First-principles data

[r²SCAN] Zn16Se15I (Cm, No. 8), (010) facet: γ_surf = 0.22 J m-2
[r²SCAN] Cu2MgSiSe4 (I-42m, No. 121), (001) facet (remark: may be polar): γ_surf = 1.12 J m-2